First-principles data

GGA-PBEsol predicts that In3Al3GaP2As5 (Cm) has a longitudinal speed of sound in a polycrystal of 5.011 km/s, a transverse speed of sound in a polycrystal of 2.790 km/s, an elastic Debye temperature of 319.9 K and a hole mass (harmonic mean over directions) of 0.163 m_e.